ZnLiNaTe₂ (space group P3m1), (0001)-plane biaxial strain: +3% by PET-OMAD-S (machine-learned potential) → E_strained − E_unstrained 8.082 meV atom⁻¹, average in-plane stress (tensile positive) 1.703 GPa
Al₅In₂P₅Sb₂ (space group R3m), +3% uniaxial strain parallel to [11-20] by r2SCAN meta-GGA → E_strained − E_unstrained 6.761 meV atom⁻¹, uniaxial stress (tension positive) 2.933 GPa
CuGeO₃ (space group P2₁/c), (001)-plane biaxial strain: +1.5% by PET-OMAD-S (machine-learned potential) → E_strained − E_unstrained 3.120 meV atom⁻¹, average in-plane stress (tensile positive) 3.123 GPa
TaNbRuCo3 (space group R3m), +2.4% biaxial strain in the (11-20) plane by MACE-MPA-0 (machine-learned potential) → E_strained − E_unstrained 14.49 meV atom⁻¹, average in-plane stress (tensile positive) 6.847 GPa
PbLa₂I₂ (space group R-3m), (001)-plane biaxial strain: +0.5% by vdW-DF3-opt1 → E_strained − E_unstrained 0.301 meV atom⁻¹, average in-plane stress (tensile positive) 0.262 GPa
TaMoCN (space group P3m1), -1% biaxial strain in the (0001) plane by SevenNet-0 (machine-learned potential) → E_strained − E_unstrained 3.068 meV atom⁻¹, average in-plane stress (tensile positive) -4.646 GPa
Na₂SiMoN₄ (space group I-4), +4.5% (001) biaxial strain, out-of-plane dimension fixed by r2SCAN meta-GGA → E_strained − E_unstrained 28.39 meV atom⁻¹, average in-plane stress (tensile positive) 6.659 GPa
MgSr₂O₂I₂ (space group C2/m), +2% (001) biaxial strain, out-of-plane dimension fixed by PET-OMat-S (machine-learned potential) → E_strained − E_unstrained 6.165 meV atom⁻¹, average in-plane stress (tensile positive) 1.872 GPa
PtSnS₄ (space group P-4m2), +1% uniaxial strain parallel to [001] by GGA-PBEsol → E_strained − E_unstrained 0.333 meV atom⁻¹, uniaxial stress (tension positive) 0.537 GPa
NiPt₂Ti₃Si₃ (space group P3m1), -1% uniaxial strain parallel to [11-20] by GGA-PBEsol → E_strained − E_unstrained 1.073 meV atom⁻¹, uniaxial stress (tension positive) -2.059 GPa
ordered In₀.₆₂₅Ga₀.₃₇₅Te (space group Pm), (001)-plane biaxial strain: +1% by GGA-PBEsol (remark: doubtful) → E_strained − E_unstrained 1.540 meV atom⁻¹
ScSi₂ (space group Cmcm), strained +4.5% in shear between [010] and [100] by PET-MAD-S 1.6 (machine-learned potential) → E_strained − E_unstrained 10.50 meV atom⁻¹, τ 4.357 GPa